First-principles data

At the ωB97M-V//ωB97X-D3(BJ) level, the gas-phase dissociation FeCp(CO)⁻ → Fe(CO)⁻ + Cp (remark: not checked against measurements; spin-contaminated) shows a dissociation energy D_0 of 3.69 eV.